Simulation summary

[r²SCAN] amorphous InGaZnO4 of low density (4.75 g/cm³), In atom (bonded to 5 O; 2.81 Å from the defect) at interstitial H (charge -1; as a hydroxyl; nearest metals Zn at 2.4 Å, Zn at 2.4 Å, Zn at 2.5 Å, Zn at 2.5 Å and Ga at 2.6 Å) (remark: such values missed their lab check, which had only other elements; a learned potential made the glass; it may ionize in a larger cell; metals trap two of the electrons, and in HSE06 such forms are almost never as stable as charge +1; the sign means little, as η is near 1): QCC C_Q for In-115 = -138 MHz, η (EFG) = 0.93